Simulation summary

N on Ge's site with added H near the interface of pseudomorphic Si0.5Ge0.5 on Si(001), 3.1 Å into the Si0.5Ge0.5 from interface 1 by HISS (remark: one site in one model; shallow levels aren't counted; the passivant doesn't stay bonded at the defect) → equilibrium trap charge state with the Fermi level at Ev of Si0.5Ge0.5 0.00 e, q (EF at Si0.5Ge0.5 CBM) -1 e